Computed values

Q: What does GGA-PBEsol give for ordered Sc₀.₆Al₀.₄N in Immm, #71?
A: The longest distance from N to its first shell of neighbours is 2.244 Å.

Q: What does GGA-PBE give for N₆Ti₃VW₂ in Amm2, #38 (at 6 GPa)?
A: The longest distance from N to its first shell of neighbours is 2.167 Å and the change in volume is -1.873 %.

Task: estimate the rev-vdW-DF2 result for BN in Fmm2, #42 (+1.2% uniaxial strain along [100]).
Answer: longest distance from N to its first shell of neighbours 1.460 Å and mean transverse strain -0.226 %

Task: estimate the GGA-PBE result for Al₄N₃P in Pm, #6 (+0.5% biaxial strain in the (001) plane).
Answer: longest distance from N to its first shell of neighbours 2.032 Å and strain normal to the (001) plane -0.335 %

Task: estimate the GGA-PBEsol result for Al₂N₇Sc₅ in C2/m, #12 (-1% biaxial strain in the (001) plane).
Answer: longest distance from N to its first shell of neighbours 2.251 Å and strain normal to the (001) plane 0.598 %

Task: estimate the GGA-PBE result for N₅Sc₄Y in Immm, #71 (+3% biaxial strain in the (001) plane).
Answer: longest distance from N to its first shell of neighbours 2.392 Å and strain normal to the (001) plane -1.242 %

Task: estimate the GGA-PBEsol result for AlGa₂In₂N₆Sc in Cm, #8 (+0.5% uniaxial strain along [001]).
Answer: longest distance from N to its first shell of neighbours 2.210 Å and mean transverse strain -0.156 %

Q: What does r²SCAN give for Zr3N2O3 in Cmc21 (-1.5% biaxial strain in the (001) plane)?
A: The longest distance from N to its first shell of neighbours is 2.228 Å and the strain normal to the (001) plane is 1.195 %.